Calculated properties

| Crystal | Symmetry | Method | Remark | Result |
|---|---|---|---|---|
| MgWN2 | P63/mmc | HSE06 | - | elastic constant C13 92.61 GPa; elastic constant C33 579.5 GPa; elastic constant C44 186.9 GPa; Poisson's ratio (Voigt–Reuss–Hill average) 0.195; speed of sound (longitudinal, polycrystalline) 7.538 km s⁻¹; polycrystalline shear wave velocity 4.638 km s⁻¹ |
| PuRu2 | P63/mmc | r2SCAN | doubtful | elastic constant C13 133.1 GPa; elastic constant C33 223.8 GPa; elastic constant C44 9.32 GPa; largest on-site spin moment 4.765 μB; Poisson's ratio (Voigt–Reuss–Hill average) 0.436 |
| Mn2Zr2CSi2 | I4/mmm | PBEsol | - | elastic constant C13 72.53 GPa; elastic constant C33 391.4 GPa; elastic constant C44 84.71 GPa; largest on-site spin moment 0.779 μB; Poisson's ratio (Voigt–Reuss–Hill average) 0.244; speed of sound (longitudinal, polycrystalline) 7.468 km s⁻¹ |
| Ba4PTe2Br | I4/mmm, #139 | r2SCAN | - | elastic constant C13 12.32 GPa; elastic constant C33 52.61 GPa; elastic constant C44 11.81 GPa; Poisson's ratio (Voigt–Reuss–Hill average) 0.260; speed of sound (longitudinal, polycrystalline) 3.361 km s⁻¹; polycrystalline shear wave velocity 1.915 km s⁻¹ |
| intermetallic MnRu3Ga4 | P4/mmm, #123 | PBEsol | - | elastic constant C13 159.9 GPa; elastic constant C33 276.6 GPa; elastic constant C44 105.1 GPa; largest on-site spin moment 2.506 μB; Poisson's ratio (Voigt–Reuss–Hill average) 0.305; speed of sound (longitudinal, polycrystalline) 5.526 km s⁻¹ |
| tungsten dinitride | R-3m, #166 | PBEsol | - | elastic constant C13 280.9 GPa; elastic constant C33 486.2 GPa; elastic constant C44 150.9 GPa; Poisson's ratio (Voigt–Reuss–Hill average) 0.394; speed of sound (longitudinal, polycrystalline) 6.017 km s⁻¹; polycrystalline shear wave velocity 2.513 km s⁻¹ |
| Ga4C2SSe | I-4 | r2SCAN | - | elastic constant C13 81.14 GPa; elastic constant C33 165.4 GPa; elastic constant C44 91.30 GPa; Poisson's ratio (Voigt–Reuss–Hill average) 0.244; speed of sound (longitudinal, polycrystalline) 6.174 km s⁻¹; polycrystalline shear wave velocity 3.593 km s⁻¹ |
| strontium trisulfide | P-42_1m, #113 | PBEsol | - | elastic constant C13 21.69 GPa; elastic constant C33 80.64 GPa; elastic constant C44 28.91 GPa; Poisson's ratio (Voigt–Reuss–Hill average) 0.235; speed of sound (longitudinal, polycrystalline) 4.886 km s⁻¹; polycrystalline shear wave velocity 2.877 km s⁻¹ |
| krypton | P6_3/mmc, #194 | vdW-DF3-opt2 | - | elastic constant C13 1.85 GPa; elastic constant C33 8.80 GPa; elastic constant C44 2.01 GPa; Poisson's ratio (Voigt–Reuss–Hill average) 0.264 |
| intermetallic BaAg2 | P6/mmm, #191 | r2SCAN | - | elastic constant C13 24.56 GPa; elastic constant C33 38.73 GPa; elastic constant C44 17.72 GPa; Poisson's ratio (Voigt–Reuss–Hill average) 0.312; speed of sound (longitudinal, polycrystalline) 2.957 km s⁻¹; polycrystalline shear wave velocity 1.545 km s⁻¹ |
| intermetallic IrNi4Ag | P3m1, #156 | PBEsol | - | elastic constant C13 134.8 GPa; elastic constant C33 333.2 GPa; elastic constant C44 51.49 GPa; largest on-site spin moment 0.714 μB; Poisson's ratio (Voigt–Reuss–Hill average) 0.345; speed of sound (longitudinal, polycrystalline) 5.135 km s⁻¹ |
| AuAlS2 (gold aluminum sulfide) | P4_2/m, #84 | LDA | doubtful: it relaxed to a cell whose proportions differ from the given one's by over 8% | elastic constant C13 13.39 GPa; elastic constant C33 88.53 GPa; elastic constant C44 7.28 GPa; Poisson's ratio (Voigt–Reuss–Hill average) 0.320; speed of sound (longitudinal, polycrystalline) 2.808 km s⁻¹; polycrystalline shear wave velocity 1.445 km s⁻¹ |
| Al2AsSb | R3m | PBEsol | - | elastic constant C13 33.31 GPa; elastic constant C33 120.2 GPa; elastic constant C44 28.59 GPa; Poisson's ratio (Voigt–Reuss–Hill average) 0.272; empirically predicted hardness HV 4.935 GPa; speed of sound (longitudinal, polycrystalline) 5.114 km s⁻¹ |
| CsNbS2 (cesium niobium sulfide) | P-6m2, #187 | r2SCAN | - | elastic constant C13 26.75 GPa; elastic constant C33 176.2 GPa; elastic constant C44 37.15 GPa; Poisson's ratio (Voigt–Reuss–Hill average) 0.242; speed of sound (longitudinal, polycrystalline) 5.021 km s⁻¹; polycrystalline shear wave velocity 2.930 km s⁻¹ |
| intermetallic TaIrNi2 | P4/mmm, #123 | r2SCAN | - | elastic constant C13 194.2 GPa; elastic constant C33 376.7 GPa; elastic constant C44 162.0 GPa; Poisson's ratio (Voigt–Reuss–Hill average) 0.294; speed of sound (longitudinal, polycrystalline) 5.350 km s⁻¹; polycrystalline shear wave velocity 2.890 km s⁻¹ |
| MgCdC2N4 | R-3m, #166 | r2SCAN | - | elastic constant C13 76.23 GPa; elastic constant C33 334.1 GPa; elastic constant C44 7.17 GPa; Poisson's ratio (Voigt–Reuss–Hill average) 0.387 |